Computed values

## CoLuGe2 [Cmcm]
DFT (r2SCAN) results
volume: 16.9 Å³/atom

## Nb2Mn2Zn2O9 [P-3c1]
r²SCAN+U results
magnetic moment: 0.00 μB/atom

## Mn3Zr2Si4 [P21/c]
DFT (r2SCAN) results
largest spin moment within a sphere: 3.08 μB
best other order less best altermagnet: -51 meV per magnetic atom

## Al4NiTm [Cmcm]
DFT (r2SCAN) results
bulk modulus: 104 GPa

## CrMg2SbO6 [P21/m]
hybrid DFT (HSE06) results
theoretical band gap: 3.63 eV

## Cr2N9H24I3 [P63/mmc]
r²SCAN+rVV10 results
electron density of states mass: 2.2 m_e
effective density of conduction states at 300 K: 7.9e+19 per cm³
distance to the next conduction band of its spin: 0.00 eV
hole mass: 42 m_e
hole density of states mass: 14 m_e
effective density of valence states at 300 K: 1.3e+21 per cm³

## Ra2As6O11 [P1]
DFT (r2SCAN) results
nearest neighbours (As–O): 1.68 Å
nearest neighbours (Ra–O): 2.80 Å

## URaS3 [Pnma]
r²SCAN+rVV10 results
mean Bader charge (Ra): 1.57 e
mean Bader charge (U): 2.12 e
mean Bader charge (S): -1.23 e

## NbSc5N6 [C2/m]
DFT (r2SCAN) results
colour CIELAB (L*): 43
colour CIELAB (a*): -4
colour CIELAB (b*): -17
colour CIELAB (C*): 17

## Sn2Ag2Mg2Sr [R-3m]
DFT (r2SCAN) results
elastic constant (C11): 111 GPa
elastic constant (C12): 31.9 GPa
elastic constant (C13): 20.2 GPa
elastic constant (C33): 78.0 GPa
elastic constant (C44): 21.5 GPa
elastic constant (C14): 14.0 GPa

## CrW3P8 [Cm]
DFT (r2SCAN) results
resistivity times mean free path along worst axis: 105 ×10⁻¹⁶ Ω m²

## VKPS5 [C2/m]
r²SCAN+rVV10 results
electrons per atom (filled shells, K 3p): 6.0
band centre from the valence band top (filled shells, K 3p): -13.54 eV
electrons per atom (filled shells, V 3d): 3.7
band centre from the valence band top (filled shells, V 3d): -2.70 eV
electrons per atom (filled shells, P 3p): 2.8
electrons per atom (filled shells, S 3p): 4.6